| Compound | Space group | Method | ΔE$_f$ [eV/atom] |
|---|---|---|---|
| Co$_3$NbSi$_4$ | R3, #146 | DFT-PBEsol | -0.46 |
| AlLi$_2$BaS$_4$ | I222, #23 | DFT (r2SCAN) | -1.51 |
| MoNbTa | I4/mmm, #139 | SevenNet-0 (machine-learned potential) | -0.15 |
| MgHg4SSe4 | R3m | hybrid DFT (HSE06) | -0.52 |